## SiO$_2$(101) surface (α-cristobalite) bearing 4.9 OH/nm² as single silanols, reaction O-Sb(NMe2)2* + H → O-Sb(NMe2)(NMeCH2)* + H2 (hydrogen abstraction by a radical; following O-H* + Sb(NMe2)3 → O-Sb(NMe2)2* + HNMe2; the grafted Sb is bonded to one O of the surface), surface supercell of 1.63 nm²
r²SCAN+rVV10 results
remark: not checked against measurements
activation energy with respect to the adsorbed reactant: 0.01 eV
transition-state energy relative to the separated reactants: -0.08 eV
E$_a$,rev (from an intermediate): 0.64 eV
overall activation energy, largest rise from any state to a later one, with desorption included: 0.05 eV